Sc3HfRh2 [Pmc21]; r2SCAN; unscreened Drude ħω_p 2.14 eV; lowest of the three principal unscreened plasma energies 1.47 eV; lowest bulk plasmon energy 13.11 eV; solar absorptance at zero transmittance 47 %; T_lum (film thickness 10 nm) 26 %; width of the hyperbolic region 0.00 eV
AgTi3 [P4/nmm]; r2SCAN; enthalpy of formation 0.03 eV atom⁻¹
RuAgF5 [C2/c]; r2SCAN shifted to the HSE06 gap; theoretical absorption onset relative to the band gap 0.19 eV; photon energy hν at the 10 per micron onset of direct absorption 2.83 eV; direct optical absorption coefficient α at λ = 589 nm 0.00 per μm; ideal solar cell efficiency η (thickness L = 0.5 μm, direct absorption) 13.1 %
LaYCo [P21/m]; r2SCAN; enthalpy of formation 0.01 eV atom⁻¹